DFT results

## In7P2As4Sb (R3m), neutral indium vacancy (V_{In}) (site 1 of 7), 42-atom simulation cell, with respect to the elemental phases
SevenNet-l3i5 (machine-learned potential) results
energy of formation: 2.68 eV

## ordered Zr1.5Ti0.5B (Cm)
DFT-PBEsol results
atomic volume: 15.5 Å³/atom

## antiperovskite Sc3InN (Pm-3m), Ge substituting for In, 1 in 7
DFT-PBEsol results
substitution energy E_sub: -0.31 eV

## Ta2NiAl3 (P63/mmc), (10-10) surface, 4.4 Å film
DFT-r2SCAN results
WF: 4.29 eV